Simulation summary

ordered TaAs0.5P0.5 in Imm2, #44, neutral As vacancy, 36-site supercell by PBE → mean radial displacement of the defect's first coordination shell (positive outward) -0.018 angstrom, greatest distance moved by any host atom 0.051 angstrom
B11 TiAu, neutral Au vacancy, 32-site supercell by PBE → mean radial displacement of the defect's first coordination shell (positive outward) -0.037 angstrom, greatest distance moved by any host atom 0.069 angstrom
ReAg2Cl6 in R-3, #148, neutral Re vacancy, 36-site supercell by rVV10 (remark: not the ground state) → mean radial displacement of the defect's first coordination shell (positive outward) 0.355 angstrom, greatest distance moved by any host atom 1.114 angstrom
RuPtGeSi in P21, #4, neutral Si vacancy, 32-site supercell by PBE → mean radial displacement of the defect's first coordination shell (positive outward) -0.055 angstrom, greatest distance moved by any host atom 0.464 angstrom
AlGaP2 in P-4m2, neutral Ga vacancy (site 2 of 2), 24-atom cell by PBE → mean radial displacement of the defect's first coordination shell (positive outward) -0.014 angstrom, greatest distance moved by any host atom 0.055 angstrom
ordered Al0.25Ga0.75P0.25As0.5Sb0.25 in P1, #1, neutral P vacancy, 32-site supercell by PBEsol → mean radial displacement of the defect's first coordination shell (positive outward) -0.212 angstrom, greatest distance moved by any host atom 0.930 angstrom
ordered In0.5Al0.5P in P-4m2, #115, neutral In vacancy, 32-atom supercell at -1% (001) epitaxial strain by PBEsol → mean radial displacement of the defect's first coordination shell (positive outward) -0.318 angstrom, greatest distance moved by any host atom 0.368 angstrom
BiSb3SeTe5 in Cm, #8, neutral Sb vacancy (site 2 of 3), 30-site supercell by PBE+D3(BJ) → mean radial displacement of the defect's first coordination shell (positive outward) -0.013 angstrom, greatest distance moved by any host atom 0.183 angstrom
Ti5Te4 in I4/m, #87, neutral Ti antisite on the Te site, 27-site supercell by PBEsol → mean radial displacement of the defect's first coordination shell (positive outward) -0.080 angstrom, greatest distance moved by any host atom 0.173 angstrom
Ga3Al2N2P3 in Cm, #8, neutral Ga antisite on the Al site (next to 1 N), 30-site supercell by PBE → mean radial displacement of the defect's first coordination shell (positive outward) 0.026 angstrom, greatest distance moved by any host atom 0.026 angstrom
Ta3TiC4 in Pmmm, #47, neutral Ti antisite on the Ta site (site 1 of 2), 32-site supercell by PBE → mean radial displacement of the defect's first coordination shell (positive outward) -0.013 angstrom, greatest distance moved by any host atom 0.015 angstrom
AuGaGeSe4 in I-4, #82, neutral Ge antisite on the Se site, 35-site supercell by PBE → mean radial displacement of the defect's first coordination shell (positive outward) 0.027 angstrom, greatest distance moved by any host atom 0.325 angstrom
rock-salt MgSe in Fm-3m, #225, neutral Se vacancy, 32-site supercell by r2SCAN → mean radial displacement of the defect's first coordination shell (positive outward) -0.093 angstrom, greatest distance moved by any host atom 0.156 angstrom
InGaSbBi in R3m, #160, neutral Sb vacancy, 28-site supercell by PBEsol → mean radial displacement of the defect's first coordination shell (positive outward) -0.748 angstrom, greatest distance moved by any host atom 2.955 angstrom
Ge9Si5 in Cm, neutral Ge-on-Si antisite (site 2 of 5), 42-atom cell by PBEsol → mean radial displacement of the defect's first coordination shell (positive outward) 0.039 angstrom, greatest distance moved by any host atom 0.041 angstrom
bromellite (BeO), neutral O vacancy, 36-site supercell by PBEsol → mean radial displacement of the defect's first coordination shell (positive outward) -0.046 angstrom, greatest distance moved by any host atom 0.050 angstrom
InGaAlAs3 in Imm2, #44, neutral As vacancy (next to 2 Al and 2 In), 30-site supercell by PBE → mean radial displacement of the defect's first coordination shell (positive outward) -0.208 angstrom, greatest distance moved by any host atom 0.570 angstrom
InScO3 in R32, #155, neutral Sc antisite on the In site, 40-site supercell by PBEsol → mean radial displacement of the defect's first coordination shell (positive outward) -0.053 angstrom, greatest distance moved by any host atom 0.070 angstrom
ordered ZnS0.5Se0.5 in P3m1, #156, neutral S antisite on the Zn site (site 5 of 6), 36-site supercell by PBEsol → mean radial displacement of the defect's first coordination shell (positive outward) 0.100 angstrom, greatest distance moved by any host atom 0.173 angstrom
ordered Sn0.5Ge0.5S0.5Se1.5 in P3m1, #156, neutral Se antisite on the Sn site, 24-site supercell by PBE+D3(BJ) → mean radial displacement of the defect's first coordination shell (positive outward) -0.036 angstrom, greatest distance moved by any host atom 0.044 angstrom
ordered Mg0.25Zn0.75O in P3m1, #156, neutral Zn vacancy (site 4 of 6), 48-site supercell by PBEsol → mean radial displacement of the defect's first coordination shell (positive outward) 0.261 angstrom, greatest distance moved by any host atom 0.320 angstrom
ScCdInO4 in R3m, neutral Cd vacancy, 49-atom cell by r2SCAN → mean radial displacement of the defect's first coordination shell (positive outward) 0.014 angstrom, greatest distance moved by any host atom 0.104 angstrom
Si4CGe3 in Cm, neutral Si vacancy (site 1 of 4), 32-atom cell by r2SCAN → mean radial displacement of the defect's first coordination shell (positive outward) -0.246 angstrom, greatest distance moved by any host atom 1.842 angstrom
Ti2CN in R-3m, neutral N-on-C antisite, 28-atom cell by PBEsol → mean radial displacement of the defect's first coordination shell (positive outward) 0.005 angstrom, greatest distance moved by any host atom 0.009 angstrom
Ge2Si in I-4m2, #119, neutral Ge vacancy (next to 4 Si), 30-site supercell by PBE → mean radial displacement of the defect's first coordination shell (positive outward) -0.333 angstrom, greatest distance moved by any host atom 0.336 angstrom
PbSnSTe in R3m, #160, neutral Sn vacancy, 28-site supercell by PBEsol → mean radial displacement of the defect's first coordination shell (positive outward) 0.080 angstrom, greatest distance moved by any host atom 0.222 angstrom
Sn3PbTe4 in Pm-3m, #221, neutral Pb vacancy, 32-site supercell by r2SCAN → mean radial displacement of the defect's first coordination shell (positive outward) -0.040 angstrom, greatest distance moved by any host atom 0.061 angstrom
TaNb2N3 in P-6m2, #187, neutral Nb vacancy, 24-site supercell by PBE → mean radial displacement of the defect's first coordination shell (positive outward) 0.087 angstrom, greatest distance moved by any host atom 0.119 angstrom
ThPt2Si2 in Immm, #71, neutral Pt vacancy, 25-atom supercell at -1.2% (100) epitaxial strain by PBEsol → mean radial displacement of the defect's first coordination shell (positive outward) -0.075 angstrom, greatest distance moved by any host atom 0.121 angstrom
ordered HgS0.6Te0.4 in Cm, #8, neutral Hg vacancy (site 5 of 5), 30-site supercell by r2SCAN → mean radial displacement of the defect's first coordination shell (positive outward) -0.388 angstrom, greatest distance moved by any host atom 0.435 angstrom
BaSrRh4Ge4 in C2/m, neutral Ge vacancy (site 1 of 2), 30-atom cell by PBEsol → mean radial displacement of the defect's first coordination shell (positive outward) 0.018 angstrom, greatest distance moved by any host atom 0.128 angstrom
NiCuAl in P3m1, #156, neutral Al antisite on the Ni site, 27-site supercell by PBE → mean radial displacement of the defect's first coordination shell (positive outward) 0.017 angstrom, greatest distance moved by any host atom 0.106 angstrom